DFT results

polar orthorhombic (Pca21) Hf0.5Zr0.5O2 with C on 6.25% of the cation sites, stress-free, one quasi-random Hf15Zr15C2O64 cell, uniform polarization reversal with oxygen crossing the cation planes, through Pbcm
functional: r2SCAN+rVV10
volume per cation site (TS): 33.31 Å^3
calculated electronic band gap (at the transition state): 4.04 eV

one Al dopant at a first-layer Ru lattice site of the Ru(10-11) slab
functional: BEEF-vdW on rescaled rev-vdW-DF2 geometries
remark: the same calculation in rev-vdW-DF2 missed its lab check on pure metals
substitutional energy of Al at the Ru site (μ_Al and μ_Ru from the pure solids): -1.63 eV
energy of segregation from the corresponding site 4.4 Å deep to this site (negative if favorable): -0.91 eV